Computed values

[PBEsol on HSE06 geometries] 2H-AlN, pair made of substitutional carbon on the nitrogen site and substitutional calcium on the aluminum site (C(N)–Ca(Al)), charge +1, spin 1/2, about Cs symmetry, nucleus: Al with 3 N at 1.87 Å and 1 C at 1.97 Å, 3.3 Å from the atom with the most spin (remark: this charge is never the stable one; the isotropic part lacks core polarization): isotropic hyperfine parameter a for ²⁷Al = 0.64 MHz, b(²⁷Al) = (A_∥ − A_iso)/2 = -0.08 MHz
[PBEsol on HSE06 geometries] alpha-Al2O3, substitutional manganese on the aluminum site (Mn(Al)), charge -1, spin 5/2, about C3 symmetry, nucleus: Al with 6 O at 1.85 to 1.99 Å, 3.41 Å from the atom with the most spin, mean of 3 alike (remark: the isotropic part lacks core polarization): isotropic hyperfine parameter a for ²⁷Al = 2.27 MHz, b(²⁷Al) = (A_∥ − A_iso)/2 = 0.58 MHz